Simulation summary

When interstitial nickel (Niᵢ) in 4H-silicon carbide (4H polytype, neutral, 1e20 defects/cm³, 300 K, relaxation-time approximation) is calculated with PBEsol (partly with r2SCAN force constants) + T-matrix and Boltzmann transport (remark: the same calculation in r2SCAN missed its lab check; from a small supercell, whose images affect the defect strongly), the upper cutoff frequency for 50% of the cumulative phonon thermal conductivity is 2.6 THz and the MFP below which phonons contribute 50% of the lattice thermal conductivity is 810 nm.
We ran r2SCAN + T-matrix and Boltzmann transport on interstitial copper (Cuᵢ) in B3 aluminum phosphide (charge +1, no free-carrier scattering, 1e20 defects/cm³, 300 K, relaxation-time approximation) (remark: this method missed its lab check on dopants that give free carriers; the defect's scattering is probably a little low) and found that its upper cutoff frequency for 50% of the cumulative phonon thermal conductivity is 3.5 THz and its MFP below which phonons contribute 50% of the lattice thermal conductivity is 85 nm.
When an arsenic atom occupying a phosphorus lattice site (As(P)) in indium phosphide (neutral, 1e20 defects/cm³, 300 K, relaxation-time approximation) is calculated with r2SCAN + T-matrix and Boltzmann transport (remark: this method missed its lab check), the upper cutoff frequency for 50% of the cumulative phonon thermal conductivity is 1.4 THz and the MFP below which phonons contribute 50% of the lattice thermal conductivity is 410 nm.
We ran PBEsol (partly with r2SCAN force constants) + T-matrix and Boltzmann transport on F on P's site in zinc-blende BP (F-43m) (neutral, F relaxed off the site, 1e20 defects/cm³, 300 K, relaxation-time approximation) (remark: the same calculation in r2SCAN missed its lab check; from a small supercell, whose images affect the defect strongly) and found that its upper cutoff frequency for 50% of the cumulative phonon thermal conductivity is 2.6 THz and its MFP below which phonons contribute 50% of the lattice thermal conductivity is 870 nm.
We ran HSE06 (partly with r2SCAN force constants) + T-matrix and Boltzmann transport on an iron atom occupying a hafnium lattice site (Fe(Hf)) in monoclinic hafnium oxide (P2₁/c) (charge -1, 5 unpaired electrons, no free-carrier scattering, 1e20 defects/cm³, 300 K, relaxation-time approximation) (remark: the same calculation in r2SCAN missed its lab check on dopants that give free carriers; the defect's scattering is probably a little low; leaves out scattering by the defect's spin or reorientation; the host's anharmonic force constants fit less well than usual) and found that its upper cutoff frequency for 50% of the cumulative phonon thermal conductivity is 2.2 THz and its MFP below which phonons contribute 50% of the lattice thermal conductivity is 36 nm.
We ran PBEsol (partly with r2SCAN force constants) + T-matrix and Boltzmann transport on Pb on Al's site in alpha-Al2O3 (R-3c) (charge +1, no free-carrier scattering, 1e20 defects/cm³, 300 K, relaxation-time approximation) (remark: the same calculation in r2SCAN missed its lab check on dopants that give free carriers; the defect's scattering is probably a little low; may not be converged in the phonon mesh) and found that its upper cutoff frequency for 50% of the cumulative phonon thermal conductivity is 5.5 THz and its MFP below which phonons contribute 50% of the lattice thermal conductivity is 24 nm.
We ran HSE06 (partly with r2SCAN force constants) + T-matrix and Boltzmann transport on a boron atom occupying a nitrogen lattice site (B(N)) in β-silicon nitride (P6₃/m) (2c (on the threefold axis) N site, neutral, B relaxed off the site, 1e20 defects/cm³, 300 K, relaxation-time approximation) (remark: the same calculation in r2SCAN missed its lab check; this method makes the pure crystal's conductivity far too high) and found that its upper cutoff frequency for 50% of the cumulative phonon thermal conductivity is 3.9 THz and its MFP below which phonons contribute 50% of the lattice thermal conductivity is 400 nm.
When a molybdenum atom occupying an aluminum lattice site (Mo(Al)) in aluminum nitride (charge +3, no free-carrier scattering, 1e20 defects/cm³, 300 K, relaxation-time approximation) is calculated with PBEsol (partly with r2SCAN force constants) + T-matrix and Boltzmann transport (remark: the same calculation in r2SCAN missed its lab check on dopants that give free carriers; the defect's scattering is probably a little low; from a small supercell, whose images affect the defect strongly), the upper cutoff frequency for 50% of the cumulative phonon thermal conductivity is 2.8 THz and the MFP below which phonons contribute 50% of the lattice thermal conductivity is 500 nm.
We ran r2SCAN + Boltzmann transport (3- and 4-phonon and isotope scattering) on beta-Ga2O3 (C2/m) (300 K, relaxation-time approximation) and found that its upper cutoff frequency for 10% of the cumulative phonon thermal conductivity is 0.72 THz, its upper cutoff frequency for 50% of the cumulative phonon thermal conductivity is 2.3 THz and its upper cutoff frequency for 90% of the cumulative phonon thermal conductivity is 6.5 THz.
When interstitial phosphorus (Pᵢ) in boron nitride (F-43m) (charge +1, no free-carrier scattering, 1e20 defects/cm³, 300 K, relaxation-time approximation) is calculated with PBEsol (partly with r2SCAN force constants) + T-matrix and Boltzmann transport (remark: the same calculation in r2SCAN missed its lab check on dopants that give free carriers; the defect's scattering is probably a little low), the upper cutoff frequency for 50% of the cumulative phonon thermal conductivity is 8.7 THz and the MFP below which phonons contribute 50% of the lattice thermal conductivity is 88 nm.
When Ti on Mg's site in MgO (Fm-3m) (charge +2, no free-carrier scattering, 1e20 defects/cm³, 300 K, relaxation-time approximation) is calculated with r2SCAN + T-matrix and Boltzmann transport (remark: this method missed its lab check on dopants that give free carriers; the defect's scattering is probably a little low), the upper cutoff frequency for 50% of the cumulative phonon thermal conductivity is 5.6 THz and the MFP below which phonons contribute 50% of the lattice thermal conductivity is 37 nm.
We ran PBEsol (partly with r2SCAN force constants) + T-matrix and Boltzmann transport on C on O's site in wurtzite ZnO (P63mc) (neutral, 2 unpaired electrons, 1e20 defects/cm³, 300 K, relaxation-time approximation) (remark: the same calculation in r2SCAN missed its lab check; leaves out scattering by the defect's spin or reorientation; the change in the bonds probably reaches beyond the atoms calculated; from a small supercell, whose images affect the defect strongly) and found that its upper cutoff frequency for 50% of the cumulative phonon thermal conductivity is 2.0 THz and its MFP below which phonons contribute 50% of the lattice thermal conductivity is 100 nm.
We ran r2SCAN + T-matrix and Boltzmann transport on a phosphorus atom occupying a boron lattice site (P(B)) in cubic boron arsenide (neutral, 1e20 defects/cm³, 300 K, relaxation-time approximation) (remark: this method missed its lab check; rough, as its electronic state depends on the k-points) and found that its upper cutoff frequency for 50% of the cumulative phonon thermal conductivity is 4.4 THz and its MFP below which phonons contribute 50% of the lattice thermal conductivity is 110 nm.
We ran r2SCAN + T-matrix and Boltzmann transport on a substitutional fluorine atom (F(C)) in cubic diamond (carbon) (neutral, 1 unpaired electron, 1e20 defects/cm³, 300 K, relaxation-time approximation) (remark: this method missed its lab check; leaves out scattering by the defect's spin or reorientation) and found that its upper cutoff frequency for 50% of the cumulative phonon thermal conductivity is 5.4 THz and its MFP below which phonons contribute 50% of the lattice thermal conductivity is 1800 nm.
When a substitutional thallium atom (Tl(Si)) in silicon (charge -1, no free-carrier scattering, 1e20 defects/cm³, 300 K, relaxation-time approximation) is calculated with r2SCAN + T-matrix and Boltzmann transport (remark: this method missed its lab check on dopants that give free carriers), the upper cutoff frequency for 50% of the cumulative phonon thermal conductivity is 3.8 THz and the MFP below which phonons contribute 50% of the lattice thermal conductivity is 85 nm.
We ran r2SCAN + T-matrix and Boltzmann transport on a substitutional Er impurity at the In site in IGZO (R3m, no. 160) (ordered crystal model, 1E20/cm3 uncharged defects, 300 K, relaxation-time approx.) (remark: this method missed its lab check; the real, disordered material conducts heat much less well) and found that its upper cutoff frequency for 50% of the cumulative phonon thermal conductivity is 1.6 THz and its MFP below which phonons contribute 50% of the lattice thermal conductivity is 190 nm.
When Cu on In's site in bixbyite In2O3 (Ia-3) (S6-symmetric In site, neutral, 2 unpaired electrons, 1e20 defects/cm³, 300 K, relaxation-time approximation) is calculated with HSE06 (partly with r2SCAN force constants) + T-matrix and Boltzmann transport (remark: the same calculation in r2SCAN missed its lab check; leaves out scattering by the defect's spin or reorientation), the upper cutoff frequency for 50% of the cumulative phonon thermal conductivity is 1.5 THz and the MFP below which phonons contribute 50% of the lattice thermal conductivity is 120 nm.
When P on Al's site in zinc-blende AlAs (F-43m) (neutral, 1e20 defects/cm³, 300 K, relaxation-time approximation) is calculated with r2SCAN + T-matrix and Boltzmann transport (remark: this method missed its lab check), the upper cutoff frequency for 50% of the cumulative phonon thermal conductivity is 2.7 THz and the MFP below which phonons contribute 50% of the lattice thermal conductivity is 86 nm.
When a titanium atom occupying a tin lattice site (Ti(Sn)) in rutile tin dioxide (neutral, 1e20 defects/cm³, 300 K, relaxation-time approximation) is calculated with HSE06 (partly with r2SCAN force constants) + T-matrix and Boltzmann transport (remark: the same calculation in r2SCAN missed its lab check), the upper cutoff frequency for 50% of the cumulative phonon thermal conductivity is 2.9 THz and the MFP below which phonons contribute 50% of the lattice thermal conductivity is 82 nm.
We ran r2SCAN + T-matrix and Boltzmann transport on an oxygen atom occupying an arsenic lattice site (O(As)) in indium arsenide (charge +1, no free-carrier scattering, 1e20 defects/cm³, 300 K, relaxation-time approximation) (remark: this method missed its lab check on dopants that give free carriers; the defect's scattering is probably a little low; the host's gap nearly or wholly closes in this functional; rough, as an atom is too loosely held to be harmonic) and found that its upper cutoff frequency for 50% of the cumulative phonon thermal conductivity is 1.4 THz and its MFP below which phonons contribute 50% of the lattice thermal conductivity is 51 nm.
When a scandium atom occupying a gallium lattice site (Sc(Ga)) in gallium arsenide (neutral, 1e20 defects/cm³, 300 K, relaxation-time approximation) is calculated with PBEsol (partly with r2SCAN force constants) + T-matrix and Boltzmann transport (remark: the same calculation in r2SCAN missed its lab check; from a small supercell, whose images affect the defect strongly), the upper cutoff frequency for 50% of the cumulative phonon thermal conductivity is 1.4 THz and the MFP below which phonons contribute 50% of the lattice thermal conductivity is 110 nm.
We ran r2SCAN + T-matrix and Boltzmann transport on a fluorine atom occupying a phosphorus lattice site (F(P)) in gallium phosphide (charge +2, F relaxed off the site, no free-carrier scattering, 1e20 defects/cm³, 300 K, relaxation-time approximation) (remark: this method missed its lab check on dopants that give free carriers; the defect's scattering is probably a little low) and found that its upper cutoff frequency for 50% of the cumulative phonon thermal conductivity is 1.2 THz and its MFP below which phonons contribute 50% of the lattice thermal conductivity is 490 nm.
When a gallium atom occupying a silicon lattice site (Ga(Si)) in zinc-blende GeSi (ordered model, charge -1, no free-carrier scattering, 1e20 defects/cm³, 300 K, relaxation-time approximation) is calculated with r2SCAN + T-matrix and Boltzmann transport (remark: this method missed its lab check on dopants that give free carriers; the real, disordered material conducts heat much less well), the upper cutoff frequency for 50% of the cumulative phonon thermal conductivity is 1.7 THz and the MFP below which phonons contribute 50% of the lattice thermal conductivity is 910 nm.